Simulation summary

formula	space group	system	method	remark	result
Ca3GeF2	Cmcm, orthorhombic	-	r²SCAN	-	energy of formation -2.42 eV per atom
ZrCuGe2	P4/nmm, tetragonal	-	OFR2	-	volume 16.2 Å³ per atom
Rb2AlF6	P-3m1, trigonal	-	SevenNet-l3i5 (machine-learned potential)	-	lowest optical phonon at the zone centre (negative if imaginary) 60.66 cm⁻¹
Au3In	Pmmn, orthorhombic	biaxial ε∥ = +1.5%, (001) plane	r²SCAN+SOC	doubtful	energy relative to the unstrained cell 3.165 meV/atom
Pb2SeTe	R-3m, rhombohedral	(0001)-plane biaxial strain: +3%, cell clamped out of plane	GGA-PBEsol	-	energy relative to the unstrained cell 17.62 meV/atom; mean in-plane stress, positive in tension 2.863 GPa
Ba3SrSSe3	Pmmm	-	r²SCAN+D3(BJ)-ATM	-	static permittivity 12.2
VAl2	Cmmm, orthorhombic	-	GGA-PBEsol	-	density of states within about 0.2 eV of the Fermi level 0.700 states/eV per atom; shear modulus (Hill average) 81.38 GPa; Young's modulus (Hill average) 202.3 GPa; Drude plasma energy (mean over directions) 3.764 eV; resistivity times mean free path, ρλ (mean over directions) 11.58 10⁻¹⁶ Ω m²; Poisson's ratio (Hill average) 0.243
V5RuGe2	P-4m2, tetragonal	-	HSEsol	-	density of states within about 0.2 eV of the Fermi level 0.371 states/eV per atom
Ba4SiGeS4Se4	Pm, monoclinic	uniaxial strain ∥ [010]: -1.5%	DD-RSH-CAM	-	calculated smallest direct gap 3.875 eV
ZrAuAl2	P4/mmm	-	LAK	-	volume 17.8 Å³ per atom
Ca2Mg2SiGe	Pmc21, orthorhombic	-	GGA-PBEsol	-	volume 22.5 Å³ per atom
Pb2MnO3	Immm, orthorhombic	-	GGA-PBEsol	not the ground state	lowest optical phonon at the zone centre (negative if imaginary) -75.69 cm⁻¹
TaNbMo8	Cmmm, orthorhombic	(001)-plane biaxial strain: +2%, cell clamped out of plane	r²SCAN	-	calculated band gap 0.00 eV
Ti3FeRh2	P4/mmm	on the lattice of Zr3FeRh2	PBEsol+SOC	-	density of states within about 0.2 eV of the Fermi level 1.105 states/eV per atom; largest spin moment on one atom 1.690 μB; largest orbital moment on one atom, in size 0.037 μB
Be2Zn3CdSe2Te4	C2, monoclinic	uniaxial strain ∥ [100]: -1%	GGA-PBEsol	-	calculated smallest direct gap 1.243 eV
WTi2O6	C2, monoclinic	-	r²SCAN	-	density of states within about 0.4 eV of the Fermi level 0.311 states/eV per atom; spin polarisation near the Fermi level 39.32 %; largest spin moment on one atom 0.567 μB
Hg5Se2Te3	R3m, rhombohedral	-	LAK	doubtful: it includes the strain energy of another functional's geometry	energy of formation -0.01 eV per atom
CuCrO2	Cmcm, orthorhombic	P = 1.5 GPa	r²SCAN	-	net moment 0.00 μB per atom
MgZr3	Cmcm	-	r²SCAN	-	density of states within about 0.2 eV of the Fermi level 0.998 states/eV per atom; shear modulus (Hill average) 26.02 GPa; Young's modulus (Hill average) 70.32 GPa; Poisson's ratio (Hill average) 0.351; longitudinal speed of sound in a polycrystal 4.589 km/s; transverse speed of sound in a polycrystal 2.197 km/s
Cs2RbNa3As2	R-3m, rhombohedral	-	N12-SX	doubtful	hole mass (harmonic mean over directions) 1.851 m_e
In3AlAs2P2	P3m1, trigonal	-	GGA-PBEsol	-	energy of formation -0.25 eV per atom
AlB2-type ZrB2	-	-2.4% [1-100] uniaxial strain, lateral dimensions fixed	HSE	-	calculated band gap 0.00 eV
Zn6TiO8	Fm-3m, cubic	-	r²SCAN	without LO-TO splitting	top optical phonon 631 cm⁻¹
Bi2O2Te	I4/mmm	-1.6% biaxial strain in the (110) plane	HSE	-	calculated band gap 0.36 eV
Hg7S4Se3	R3m, rhombohedral	-	AM05	doubtful: it includes the strain energy of another functional's geometry	energy of formation -0.17 eV per atom
Na2LaSbTe4	P2/m	-	PET-OMat-S (machine-learned potential)	-	shear modulus (Hill average) 14.83 GPa; Young's modulus (Hill average) 37.54 GPa; Poisson's ratio (Hill average) 0.266; longitudinal speed of sound in a polycrystal 3.047 km/s; transverse speed of sound in a polycrystal 1.722 km/s; elastic Debye temperature 176.2 K
LaV2Si2C	P4/mmm, tetragonal	-	OFR2	-	volume 15.2 Å³ per atom
TaTi5C3N3	P4mm, tetragonal	-	MS-B86bl	-	energy of formation -1.22 eV per atom
Li2CuAs	F-43m, cubic	-	r²SCAN	-	mean electron mass 0.12 electron masses
Cu2InAlSe4	I-42m, tetragonal	-	r²SCAN	-	hole mass (harmonic mean over directions) 0.251 m_e
sinoite (Si2N2O)	-	uniaxial strain ∥ [001]: -1%	GGA-PBEsol	-	lowest optical phonon at the zone centre (negative if imaginary) 183.9 cm⁻¹; mean lattice thermal conductivity at 300 K 76.99 W/(m K); mean lattice thermal conductivity at 300 K with a single isotope of each element 78.14 W/(m K)
WRh6Sn	P4/mmm, tetragonal	-	GGA-PBEsol	-	bulk modulus 264 GPa